{"formula": "CoPbLiH6", "sg": "P3m1", "xc": "MACE-MPA-0 (machine-learned potential)", "volume per atom [Å^3/atom]": 10}
{"formula": "Cd3Pd4", "sg": "R-3", "case": "using the Pd4In3 cell parameters", "xc": "PBEsol+DMFT", "computed bandgap energy [eV]": 0.0}
{"formula": "4Hb-TaS2", "sg": "P63/mmc", "case": "+3% uniaxial strain along [1-100]", "xc": "rev-vdW-DF2", "DOS near EF (about ±0.4 eV) [states/eV per atom]": 0.539, "elastic strain energy [meV atom⁻¹]": 8.777, "axial stress under uniaxial loading (tensile positive) [GPa]": 4.845}
{"formula": "Al4Ca4P4CN3", "sg": "I4mm", "case": "using the Ca4Fe4P4CN3 cell parameters", "xc": "LDA", "computed bandgap energy [eV]": 0.0}
{"formula": "C20H20AsF6O4S12", "sg": "P-1", "case": "at 3 GPa", "xc": "rVV10", "longest H bond length in the first coordination shell [Å]": 1.098, "ΔV/V [%]": -11.72}
{"formula": "CuK2C2O6", "sg": "Fdd2", "xc": "LDA+U", "largest atomic spin magnetic moment [μ_B]": 0.614}
{"formula": "Al3FeSc4", "sg": "P4/mmm", "case": "under biaxial strain of +1.6% in the (001) plane", "xc": "r2SCAN", "out-of-plane strain normal to (001) [%]": -2.111}
{"formula": "Nb2CaSe6", "sg": "C2/m", "xc": "PBEsol0", "computed lowest direct bandgap [eV]": 1.871}
{"formula": "Bi2SO5", "sg": "P1", "case": "at 7.5 GPa", "xc": "LC-ωPBE", "computed lowest direct bandgap [eV]": 9.176}
{"formula": "NiRh5", "sg": "P-3m1", "xc": "SevenNet-l3i5 (machine-learned potential)", "formation energy from the elements [eV/atom]": 0.0}
{"formula": "In4GeO3", "sg": "I4/mmm", "xc": "HSE06", "remark": "doubtful: it includes the strain energy of another functional's geometry", "formation energy from the elements [eV/atom]": -0.5}
{"formula": "Sc3As2S", "sg": "P63/mmc", "xc": "SCAN+rVV10", "DOS near EF (about ±0.4 eV) [states/eV per atom]": 0.329}
{"formula": "Ca3Ag3BiP2", "sg": "P-6", "xc": "PBEsol", "remark": "without LO-TO splitting", "maximum zone-center phonon frequency (no LO-TO splitting) [cm-1]": 239}
{"formula": "NiMg2O4", "sg": "Cmmm", "case": "using the Mg2PdO4 cell parameters", "xc": "PBEsol+DMFT", "computed bandgap energy [eV]": 1.1}
{"formula": "BiTl2IrO8", "sg": "Cmmm", "xc": "SevenNet-l3i5 (machine-learned potential)", "G_VRH [GPa]": 38.92, "Young's modulus (Voigt–Reuss–Hill average) [GPa]": 102.6, "Poisson's ratio from the Hill-averaged bulk and shear moduli": 0.319, "aggregate compressional wave velocity VP [km/s]": 4.007, "polycrystalline shear wave velocity [km/s]": 2.068, "Debye temperature ΘD from the average sound velocity [K]": 284.2}
{"formula": "Cu2AgNi", "sg": "P2/m", "case": "under biaxial strain of +2% in the (100) plane", "xc": "PBEsol", "volume per atom [Å^3/atom]": 13}
{"formula": "Sn5SSe5Te4", "sg": "P3m1", "case": "under biaxial strain of +2% in the (0001) plane", "xc": "rev-vdW-DF2", "DOS near EF (about ±0.4 eV) [states/eV per atom]": 0.428, "elastic strain energy [meV atom⁻¹]": 4.826, "average in-plane stress (tensile positive) [GPa]": 1.129}
{"formula": "GaAl2YN4", "sg": "Cmmm", "case": "using the ScAl2GaN4 cell parameters", "xc": "PBEsol", "remark": "doubtful", "harmonic average of the effective mass of holes over crystal directions [m_0]": 0.575}
{"formula": "CoFeSc4", "sg": "P4/mmm", "xc": "optPBE-vdW", "volume per atom [Å^3/atom]": 19}
{"formula": "B4SbAsP2", "sg": "Pm", "case": "+3% shear strain between [010] and [001]", "xc": "GFN1-xTB (tight binding)", "harmonic average of the effective mass of holes over crystal directions [m_0]": 0.253, "elastic strain energy [meV atom⁻¹]": 3.530, "shear stress component [GPa]": 2.833}
{"formula": "Pd3Co", "sg": "Pmmn", "case": "using the CoNi3 cell parameters", "xc": "PBEsol", "net spin moment [μB/atom]": 0.7, "expt.": "unstrained Pd3Co (phase not stated): saturation moment per atom 0.84 μB"}
{"formula": "PPbF7", "sg": "P-1", "xc": "r2SCAN+rVV10", "volume per atom [Å^3/atom]": 12}
{"formula": "FeCr3", "sg": "P63/mmc", "xc": "MEAM (force field)", "bulk modulus B0 [GPa]": 183}
{"formula": "CuCNTe", "sg": "P63mc", "xc": "SCAN+rVV10", "median optical transition energy [eV]": 4.758}
{"formula": "1T-titanium disulfide", "sg": "P-3m1", "case": "+1.5% shear, axes [1-100] and [11-20]", "xc": "r2SCAN+D3(BJ)", "mean distance to the closest neighbouring atom [Å]": 2.409, "minimum distance from S to its nearest neighbors [Å]": 2.409, "longest S bond length in the first coordination shell [Å]": 2.423}
{"formula": "Ga4Sb4P5As3", "sg": "Pmm2", "xc": "HSE06", "computed bandgap energy [eV]": 0.0}
{"formula": "Zn3Co2Ti", "sg": "Cmmm", "xc": "PET-OMat-S (machine-learned potential)", "lowest optical-branch frequency at the BZ center (negative for an imaginary mode) [cm-1]": 55.14}
{"formula": "Pd4Al3Ga3", "sg": "Pm", "case": "Pm order with 50% unlike pairs", "xc": "r2SCAN", "crystal density [g/cm^3]": 7.425, "mean distance to the closest neighbouring atom [Å]": 2.526, "length of lattice vector a [Å]": 5.194, "unit-cell edge length b [Å]": 8.441, "lattice parameter c [Å]": 7.302, "cell angle beta (conventional cell) [degrees]": 90.02}
{"formula": "InCd2LiSe4", "sg": "I-42m", "case": "under biaxial strain of -1.5% in the (001) plane", "xc": "HSE06", "out-of-plane strain normal to (001) [%]": 1.885}
{"formula": "TlRhRuTi", "sg": "F-43m", "case": "using the TiRuRhAl cell parameters", "xc": "r2SCAN", "Poisson's ratio from the Hill-averaged bulk and shear moduli": 0.354, "aggregate compressional wave velocity VP [km/s]": 6.216, "polycrystalline shear wave velocity [km/s]": 2.953, "Debye temperature ΘD from the average sound velocity [K]": 411.7}
{"formula": "ZrNbSi2Sb2", "sg": "P4mm", "xc": "PBEsol", "volume per atom [Å^3/atom]": 19}
{"formula": "Au4Hf", "sg": "I4/mmm", "xc": "SevenNet-l3i5 (machine-learned potential)", "bulk modulus B0 [GPa]": 124}